First-principles data

With MACE-MPA-0 (machine-learned potential), we obtain for LiYbSn (P-6m2) a shear modulus (Hill average) of 24.08 GPa, a Young's modulus (Hill average) of 59.07 GPa, an elastic constant C11 of 80.47 GPa, an elastic constant C12 of 25.34 GPa, an elastic constant C13 of 13.65 GPa and an elastic constant C33 of 62.52 GPa.
Calculations on La2NOCl (P3m1) with SevenNet-l3i5 (machine-learned potential) yield a shear modulus (Hill average) of 19.48 GPa, a Young's modulus (Hill average) of 52.23 GPa, an elastic constant C11 of 107.6 GPa, an elastic constant C12 of 63.33 GPa, an elastic constant C13 of 30.94 GPa and an elastic constant C33 of 61.85 GPa.
Calculations on Ti3MoAl2 (P4/mmm) with PET-OMat-S (machine-learned potential) yield a shear modulus (Hill average) of 53.28 GPa, a Young's modulus (Hill average) of 139.6 GPa, an elastic constant C11 of 175.1 GPa, an elastic constant C12 of 114.4 GPa, an elastic constant C13 of 95.44 GPa and an elastic constant C33 of 149.3 GPa.
Calculations on Mg2SnSiN4 (Aem2) with PET-OMat-S (machine-learned potential) yield a shear modulus (Hill average) of 74.38 GPa, a Young's modulus (Hill average) of 188.5 GPa, a highest zone-centre vibration of the computed cell of 873.4 cm⁻¹, an energy relative to the I-42m order of 14.04 meV/atom, a Poisson's ratio (Hill average) of 0.267 and a longitudinal speed of sound in a polycrystal of 7.511 km/s.
Calculations on AgAu3In4O8 (Imm2) with MACE-MPA-0 (machine-learned potential) yield a shear modulus (Hill average) of 35.74 GPa, a Young's modulus (Hill average) of 96.32 GPa, a Poisson's ratio (Hill average) of 0.347, a longitudinal speed of sound in a polycrystal of 4.225 km/s, a transverse speed of sound in a polycrystal of 2.043 km/s and an elastic Debye temperature of 273.7 K.
Calculations on Nb5C4N (R-3m) with MACE-MPA-0 (machine-learned potential) yield a shear modulus (Hill average) of 137.3 GPa, a Young's modulus (Hill average) of 360.8 GPa, an elastic constant C11 of 522.6 GPa, an elastic constant C12 of 218.6 GPa, an elastic constant C13 of 247.2 GPa and an elastic constant C33 of 447.4 GPa.
Calculations on MgBe3S3Se (Pmm2) with PET-OMat-S (machine-learned potential) yield a shear modulus (Hill average) of 43.13 GPa, a Young's modulus (Hill average) of 108.8 GPa, a Poisson's ratio (Hill average) of 0.262, a longitudinal speed of sound in a polycrystal of 6.982 km/s, a transverse speed of sound in a polycrystal of 3.965 km/s and an elastic Debye temperature of 509.0 K.
Calculations on Heusler CrNi2Al with PBEsol (remark: doubtful: the cell is unstable against strain in DFT) yield a shear modulus (Hill average) of 56.27 GPa, a Young's modulus (Hill average) of 153.1 GPa, an elastic constant C11 of 199.7 GPa, an elastic constant C12 of 174.8 GPa, an elastic constant C44 of 133.8 GPa and a Poisson's ratio (Hill average) of 0.361.